Simulation summary

Task: estimate the PBEsol result for Co2ZnSi2 (space group P4/mbm) (remark: doubtful: the cell is unstable against strain in DFT).
Answer: C11 -102.5 GPa, C12 550.5 GPa, C13 122.2 GPa, C33 389.3 GPa and C44 64.95 GPa

Q: What does SevenNet-0 (machine-learned potential) give for BaRuAs2 (space group R-3m) (remark: doubtful: it relaxed to a cell whose proportions differ from the given one's by over 8%)?
A: The C11 is 102.6 GPa, the C12 is 116.6 GPa, the C13 is 56.10 GPa, the C33 is 88.16 GPa and the C44 is 13.25 GPa.

Q: What does PET-OMat-S (machine-learned potential) give for rhombohedral OsAlCl6 (space group R-3m, no. 166) (remark: not the ground state)?
A: The C11 is 1.39 GPa, the C12 is 0.56 GPa, the C13 is 0.75 GPa, the C33 is 42.35 GPa, the C44 is 0.01 GPa and the highest phonon frequency at q = 0 for the cell used in the calculation is 376.4 cm-1.

Q: What does PET-OMat-S (machine-learned potential) give for Pb5Se4Te (space group R3m)?
A: The C11 is 42.68 GPa, the C12 is 44.03 GPa, the C13 is 3.87 GPa, the C33 is 7.80 GPa and the C44 is 8.66 GPa.